## triclinic CsSnSe3 (space group P-1, No. 2), (100) slab, Se termination above CsSnSe
r²SCAN+rVV10 results
filled surface states above valence top: 0.14 eV
tensile surface stress averaged over directions: 0.2 N/m

## tetragonal Ti2Pt2AlSb (space group I-42d, No. 122), (101) slab, a half layer of Pt termination above TiSb
r²SCAN results
filled surface states above valence top: 0.33 eV
empty surface states below conduction bottom: 0.51 eV
tensile surface stress averaged over directions: 1.9 N/m

## Y2WO6 (space group P2/c), (100) surface, ending in half a plane of YO2 over O
r²SCAN results
filled surface states above valence top: 0.22 eV
tensile surface stress averaged over directions: 0.2 N/m

## monoclinic CoCr2Se4 (space group C2/m, No. 12), (100) slab, Cr termination above Se
r²SCAN results
filled surface states above valence top: 0.41 eV
tensile surface stress averaged over directions: -0.3 N/m

## MnWF6 (space group R-3), (01-12) surface, ending in F over 2 F
r²SCAN+U results
filled surface states above valence top: 0.39 eV
tensile surface stress averaged over directions: -0.1 N/m

## orthorhombic TiSn3O8 (space group Immm, No. 71), (010) slab, 2 O termination above TiSn3O4
r²SCAN results
filled surface states above valence top: 0.48 eV
empty surface states below conduction bottom: 0.70 eV
tensile surface stress averaged over directions: 0.7 N/m

## Ba3Al2S6 (space group C2/c), (001) surface, ending in Ba over S
r²SCAN+rVV10 results
filled surface states above valence top: 0.36 eV
tensile surface stress averaged over directions: 0.4 N/m

## monoclinic KCr5S8 (space group C2/m, No. 12), (91-1) slab, KCr5S8 termination above KCr5S8
r²SCAN results
filled surface states above valence top: 0.23 eV
empty surface states below conduction bottom: 0.34 eV
tensile surface stress averaged over directions: 0.1 N/m

## PrP3O9 (space group C2221), (010) surface, ending in 2 O over 2 P
r²SCAN results
remark: 4f levels left out
filled surface states above valence top: 1.34 eV
empty surface states below conduction bottom: 0.15 eV
tensile surface stress averaged over directions: 1.5 N/m

## cubic zirconium(IV) pyrophosphate (space group Pa-3, No. 205), (100) slab, O termination above P
r²SCAN results
filled surface states above valence top: 1.36 eV
tensile surface stress averaged over directions: 2.7 N/m

## hexagonal Y2O2S (space group P-3m1), (10-10) surface, ending in half a plane of S over YO
r²SCAN results
filled surface states above valence top: 0.28 eV
tensile surface stress averaged over directions: 0.0 N/m

## ZnPdF6 (space group R-3), (01-12) surface, ending in F over 2 F
r²SCAN results
filled surface states above valence top: 0.18 eV
empty surface states below conduction bottom: 0.19 eV
tensile surface stress averaged over directions: 0.6 N/m

## triclinic GeAs2O7 (space group P-1, No. 2), (010) slab, a half layer of Ge termination above O
r²SCAN results
filled surface states above valence top: 1.07 eV
tensile surface stress averaged over directions: -1.1 N/m

## Gd3CuSiS7 (space group P63), (11-20) surface, ending in Gd (out of GdS) over Gd, S (out of GdS) and S
r²SCAN results
filled surface states above valence top: 0.15 eV
empty surface states below conduction bottom: 0.73 eV
tensile surface stress averaged over directions: 0.2 N/m

## monoclinic BaPt(PO4)2 (space group C2/m, No. 12), (11-2) slab, O termination above O and O
r²SCAN results
filled surface states above valence top: 0.22 eV
empty surface states below conduction bottom: 1.27 eV
tensile surface stress averaged over directions: 1.1 N/m

## monoclinic Al2Si2O5(OH)4 (space group Cc, No. 9), (010) slab, SiO (out of AlSiO2H) termination above O, O, H, AlOH (out of AlSiO2H) and SiO2
r²SCAN+rVV10 results
filled surface states above valence top: 1.03 eV
tensile surface stress averaged over directions: -1.0 N/m